First-principles data

SiSn (F-43m), neutral Si vacancy, 32-atom cell | DFT (PBE) (remark: doubtful: the moment doesn't fit the electron count, so bands are partly filled on this k-mesh) | M_tot per cell: 0.664 Bohr magnetons | maximum local spin moment: 0.075 Bohr magnetons
Ga1 P1 (R-3m), neutral P_{i} center, 28-atom cell | DFT-LDA (remark: doubtful) | M_tot per cell: 0.257 Bohr magnetons | maximum local spin moment: 0.031 Bohr magnetons
ordered Sc0.5In0.5N (P3m1), O_{N} center (site 4 of 6), 1 in 18 | DFT (PBEsol) (remark: doubtful) | M_tot per cell: 0.500 Bohr magnetons | maximum local spin moment: 0.037 Bohr magnetons
tetragonal BaO2, K_{Ba} center, 1 in 8 | r2SCAN meta-GGA | M_tot per cell: 1 Bohr magnetons | maximum local spin moment: 0.076 Bohr magnetons
Sc3AlN4 (R-3m), Hg substituting for Al, 1 in 4 | DFT (PBE) | M_tot per cell: 0.938 Bohr magnetons | maximum local spin moment: 0.135 Bohr magnetons
K3 Nb1 O8 (I-42m), neutral Va_{K} center (12-fold site), 24-atom cell | DFT-LDA | M_tot per cell: 0.999 Bohr magnetons | maximum local spin moment: 0.099 Bohr magnetons
delafossite CuAlO2 (R-3m), Mn substituting for Cu, 1 in 7 | r2SCAN meta-GGA | M_tot per cell: 4 Bohr magnetons | maximum local spin moment: 3.870 Bohr magnetons
H1 Na1 S1 (P2_1/m), neutral Va_{Na} center, 36-atom cell | DFT-LDA (remark: doubtful) | M_tot per cell: 0.001 Bohr magnetons | maximum local spin moment: 0.000 Bohr magnetons
Mg1 Sc2 Se4 (I4_1/amd), Cl_{Se} center, 1 in 16 | PBE0 (remark: doubtful) | M_tot per cell: 0.499 Bohr magnetons | maximum local spin moment: 0.053 Bohr magnetons
ordered Mg0.5Zn0.5O (R3m), Ni_{Zn} center (site 1 of 2), 1 in 8 | r2SCAN meta-GGA | M_tot per cell: 2 Bohr magnetons | maximum local spin moment: 1.604 Bohr magnetons
HfZrSi2O8 (I-4m2), neutral Si vacancy (site 1 of 2), 36-atom cell | DFT (PBE) | M_tot per cell: 4 Bohr magnetons | maximum local spin moment: 0.710 Bohr magnetons
Al1 In1 N3 Y1 (P3m1), neutral Va_{Al} center, 24-atom cell | AM05 (remark: doubtful: the moment doesn't fit the electron count, so bands are partly filled on this k-mesh) | M_tot per cell: 1.571 Bohr magnetons | maximum local spin moment: 0.418 Bohr magnetons